First-principles data

Formula, Symmetry, Theory, Shear modulus [GPa], Young's modulus [GPa]
trigonal Ru35BeO2, P3m1, DFT-r2SCAN, 198.9, 497
Pd9Pb, Cmmm, DFT-r2SCAN, 43, 118
Ba3SeO6, R-3, DFT-r2SCAN, 25, 71
orthorhombic ScFe2Si2, Pbcm, DFT-r2SCAN, 114, 272
monoclinic NaGeRuO5, C2/c, DFT-r2SCAN, 51, 132
hexagonal MoAgAsS, P63mc, r2SCAN+rVV10, 36, 97
trigonal TiBe3O, P3, DFT-r2SCAN, 122, 285
Pb9TiO11, P4, r2SCAN+rVV10, 20, 49
triclinic Cr2O3(PO4), P1, r2SCAN+U, 29, 67
tetragonal LaPtSi, I41md, r2SCAN+rVV10, 40, 108
monoclinic V3O7, C2/c, r2SCAN+U, 50, 125
orthorhombic Rb2PdCr2Te4, Fddd, r2SCAN+rVV10, 7, 19
cubic BaMnIn3, Pm-3m, DFT-r2SCAN, 27, 66
HoOBr, R-3m, r2SCAN+rVV10, 23, 60
orthorhombic CuCdFeSnO5, Pmn21, r2SCAN+U, 43, 118
VWS8, P1, r2SCAN+D4, 14, 36
orthorhombic CuV8O20, Amm2, DFT-r2SCAN, 28, 72
rhombohedral CsRb3CaCr3Br6Cl6, R-3, r2SCAN+rVV10, 17, 44
monoclinic K4V7CuAs8, C2, DFT-r2SCAN, 20, 50
CaSn3, Pm-3m, DFT-PBEsol, 28, 72
orthorhombic Lu2BeO4, Fddd, DFT-r2SCAN, 70, 184
Nb4Fe7Ge, P-3m1, DFT-r2SCAN, 91, 233
rhombohedral BaCaPb2Sn2, R-3m, DFT-r2SCAN, 21, 52
monoclinic LiMnMoO4F, Cc, r2SCAN+U, 25, 67
hexagonal Zr2Ir3Pt3, P63/mmc, DFT-r2SCAN, 136, 349
orthorhombic MnCoRu6, Pmm2, DFT-r2SCAN, 147, 368
orthorhombic Li2FeF4, Pmmm, r2SCAN+U, 15, 42
Fe2MnAl, Amm2, DFT-r2SCAN, 71, 184
K2Gd3YCl8, P-1, DFT-r2SCAN, 18, 45
trigonal WRe2OsC2, P3m1, DFT-r2SCAN, 259, 642
tetragonal Mn2IrPd5, P4/mmm, DFT-r2SCAN, 70, 186
rhombohedral Li2NiSc2O5, R3m, DFT-r2SCAN, 60, 155